With HSE06 ΔSCF on r2SCAN+rVV10 geometries, we obtain for a surface Y atom (bonded to 4 O and 3 F; 1.3 Å below the surface's top heavy atom; one of 8 alike) of fluorinated bixbyite Y2O3(111) surface (9.3 F/nm²) (remark: its lab check passed, but had no case like this; one of several forms of this termination; its calibration, in a metal, may not carry over; less sure for a transition metal in a compound) an E_B(Y 3d5/2) (E_vac = 0, calibrated to one experimental line) of 162.02 eV.